NbPd2 (space group Immm); r2SCAN meta-GGA; resistivity at 300 K 12.0 μΩ cm